Within hybrid DFT (HSE06), a neutral Pt antisite on the Ti site in tetragonal Pt$_2$TiZrSi$_2$ (space group P-4m2) (48 atoms per supercell) is found to have an average nearest-neighbor outward relaxation at the defect site of 0.042 Å and a maximum displacement of a host atom from its unrelaxed position of 0.222 Å.
A (11-20) slab of rhombohedral Ni$_3$Co$_3$Ru (space group R3m) (6.3 Å thick layer) was studied in DFT-PBEsol, where its electron work function equals 4.62 eV.